Simulation summary

1. otherwise pristine Si(001)(2×1), reaction CH3* + H* → CH4(g) (recombinative desorption) at facing atoms of two dimer rows (Si-CH3 and Ge-H), 2.36 nm² cell: transition-state theory on r2SCAN+rVV10 (remark: this method missed its lab check on barriers; a bare dimer is flat rather than buckled in some state; a spin crossing wasn't calculated) log_10 of the elementary rate constant k in s⁻¹ for passage over the barrier at T = 400 °C -5.5, log_10 of the elementary rate constant k in s⁻¹ for passage over the barrier at T = 600 °C -1.2, log_10 of the elementary rate constant k in s⁻¹ for passage over the barrier at T = 800 °C 1.6, log_10 of the elementary rate constant k in s⁻¹ for passage over the barrier at T = 1000 °C 3.5
2. low-cristobalite SiO$_2$(101) with 4.9 single silanol groups per square nanometre, reaction O-H* + SbCl3 → O-SbCl2* + HCl (first ligand exchange), 1.63 nm² cell: transition-state theory on ωB97M-V//r2SCAN+rVV10 (remark: r2SCAN+rVV10 missed its lab check on barriers; the products lie above the transition state) log₁₀ of the first-order rate constant for reaction from the adsorbed state, in s⁻¹, at 300 °C 6.2, log₁₀ of the first-order rate constant for reaction from the adsorbed state, in s⁻¹, at 400 °C 7.0
3. β-Si$_3$N$_4$(0001) with a mixed termination of 6.0 NH$_2$ nm⁻² and 6.0 NH nm⁻², etch step (*N)2(*NH)SiF + HF(g) → (*N)2SiF2···*NH2 (HF adding across the Si-N back bond (to *NH); biaxially strained by +2%), 1.56 nm² cell: transition-state theory on HSE06-D3(BJ)//r2SCAN+rVV10 (remark: r2SCAN+rVV10 missed its lab check on barriers; a higher saddle may lie on the way) base-10 logarithm of the first-order rate constant in s⁻¹ for reaction of the adsorbed reactant at 25 °C -11.9, base-10 logarithm of the first-order rate constant in s⁻¹ for reaction of the adsorbed reactant at 250 °C -1.5, base-10 logarithm of the first-order rate constant in s⁻¹ for reaction of the adsorbed reactant at 600 °C 4.1
4. hydroxylated α-Al$_2$O$_3$(0001) (15.3 bridging OH nm⁻²), reaction O-H* + (O)2SiCl2* → (O)3SiCl* + HCl (later ligand exchange; following O-H* + SiCl4 → O-SiCl3* + HCl and then O-H* + O-SiCl3* → (O)2SiCl2* + HCl; the grafted Si is bonded to two O of the surface), 1.37 nm² cell: transition-state theory on HSE06-D3(BJ)//r2SCAN+rVV10 (remark: r2SCAN+rVV10 missed its lab check on barriers; the products lie above the transition state) log_10 of the elementary rate constant k in s⁻¹ for passage over the barrier at T = 100 °C 7.6, log_10 of the elementary rate constant k in s⁻¹ for passage over the barrier at T = 200 °C 8.7, log_10 of the elementary rate constant k in s⁻¹ for passage over the barrier at T = 300 °C 9.4, log_10 of the elementary rate constant k in s⁻¹ for passage over the barrier at T = 400 °C 9.8
5. otherwise bare Si(001)-(2×1) strained −1.5% in plane, reaction SiH2Cl* → SiHCl* + H* (decomposition of an adsorbed fragment; the group's H moves to a surface Si atom that is three or more bonds from its site, and its Si atom bonds to a surface Si atom that is two bonds from its site) at the two atoms of one dimer (Si-SiH2Cl and Si-Cl), 2.29 nm² cell: transition-state theory on RPBE//r2SCAN+rVV10 (remark: r2SCAN+rVV10 missed its lab check on barriers; a bare dimer is flat rather than buckled in some state; a spin crossing wasn't calculated; the reference surface relaxed to a lower form) log10 of the rate coefficient for crossing the barrier, in s⁻¹, at 400 °C 4.9, log10 of the rate coefficient for crossing the barrier, in s⁻¹, at 600 °C 6.7, log10 of the rate coefficient for crossing the barrier, in s⁻¹, at 800 °C 7.8, log10 of the rate coefficient for crossing the barrier, in s⁻¹, at 1000 °C 8.6
6. Ge(111):H with one H per top Ge, etch step (*Ge)2GeI2 → the surface without it + GeI2(g) (GeI2 leaving; once the site has reacted with 1 HI), 1.25 nm² cell: transition-state theory on r2SCAN+rVV10 (remark: this method missed its lab check on barriers; the products lie above the transition state; the saddle may be that of another motion) log10 of the rate coefficient for barrier crossing in s⁻¹ at 25 °C -10.9, log10 of the rate coefficient for barrier crossing in s⁻¹ at 250 °C -0.2, log10 of the rate coefficient for barrier crossing in s⁻¹ at 600 °C 5.5
7. bare Ta(110), reaction NMe2* + H* → HNMe2 (ligand's removal by adsorbed hydrogen; following HNMe2 → NMe2* + H*), 1.23 nm² cell: transition-state theory on r2SCAN+rVV10 (remark: not checked against measurements; the products lie above the transition state) log10 of the rate coefficient for crossing the barrier, in s⁻¹, at 100 °C -13.0, log10 of the rate coefficient for crossing the barrier, in s⁻¹, at 200 °C -7.3, log10 of the rate coefficient for crossing the barrier, in s⁻¹, at 300 °C -3.5, log10 of the rate coefficient for crossing the barrier, in s⁻¹, at 400 °C -0.9